Computed values

When IrOCl2⁻ formation by electron attachment to gas-phase IrO2Cl2 with loss of a neutral oxygen atom is calculated with r2SCAN-D4//ωB97X-D3(BJ) (remark: not checked against measurements), the Eth (thermochemical, 0 K) is 1.00 eV.
When the F⁻ + C2F3⁺ ion-pair channel of gas-phase C2F4 under electron impact (parent molecule: tetrafluoroethylene) is calculated with CCSD(T)//ωB97X-D3(BJ) (remark: not checked against measurements; a ground state's spin is unsure), the Eth (thermochemical, 0 K) is 12.17 eV.
We ran CCSD(T)//ωB97X-D3(BJ) on the gas-phase dissociative ionization e⁻ + PO2Br → POBr⁺ + O + 2 e⁻ (remark: not checked against measurements) and found that its Eth (thermochemical, 0 K) is 15.55 eV.
When the gas-phase dissociative ionization e⁻ + Ti(NH2)(NMe2) → Ti(NH2) + NMe2⁺ + 2 e⁻ is calculated with B2GP-PLYP-D3(BJ)//ωB97X-D3(BJ) (remark: not checked against measurements; a structure keeps a stray imaginary mode; a ground state's spin is unsure; the ion is taken intact, though it has a lower isomer), the Eth (thermochemical, 0 K) is 12.43 eV.
When the gas-phase dissociative electron attachment e⁻ + CF3OCH3 → CF3O + CH3⁻ (parent molecule: methyl trifluoromethyl ether) is calculated with ωB97M-V//ωB97X-D3(BJ) (remark: not checked against measurements), the Eth (thermochemical, 0 K) is 4.06 eV.
We ran ωB97M-V//ωB97X-D3(BJ) on the gas-phase dissociative electron attachment e⁻ + Mo(O)EtCl → MoOCl⁻ + C2H5 (remark: not checked against measurements; a ground state's spin is unsure) and found that its Eth (thermochemical, 0 K) is 1.13 eV.
We ran B2GP-PLYP-D3(BJ)//ωB97X-D3(BJ) on the ionizing electron–Zr(SH)3 collision producing Zr(SH)2 + SH⁺ + 2e in the gas phase (remark: not checked against measurements; a ground state's spin is unsure) and found that its Eth (thermochemical, 0 K) is 14.34 eV.
We ran r2SCAN-D4//ωB97X-D3(BJ) on the gas-phase dissociative electron attachment e⁻ + As(vinyl)2 → As(vinyl)⁻ + C2H3 (remark: not checked against measurements) and found that its Eth (thermochemical, 0 K) is 1.89 eV.
When the F⁻ + SeOF⁺ ion-pair channel of gas-phase SeOF2 under electron impact is calculated with ωB97M-V//ωB97X-D3(BJ) (remark: not checked against measurements), the Eth (thermochemical, 0 K) is 10.23 eV.
We ran PBE0-D3(BJ)//ωB97X-D3(BJ) on the gas-phase dissociative ionization e⁻ + Mo(CO)2(PH3) → Mo(CO)2 + PH3⁺ + 2 e⁻ (remark: not checked against measurements; a ground state's spin is unsure) and found that its Eth (thermochemical, 0 K) is 11.67 eV.
We ran PBE0-D3(BJ)//ωB97X-D3(BJ) on the gas-phase dissociative ionization e⁻ + SiH2=NH → SiH2 + NH⁺ + 2 e⁻ (parent molecule: silanimine) (remark: not checked against measurements; a ground state's spin is unsure) and found that its Eth (thermochemical, 0 K) is 18.28 eV.
We ran PBE0-D3(BJ)//ωB97X-D3(BJ) on the appearance of Cl⁺ from gaseous AsH2Cl under electron impact (co-products: AsH2 + 2 e⁻) (remark: not checked against measurements) and found that its Eth (thermochemical, 0 K) is 16.11 eV.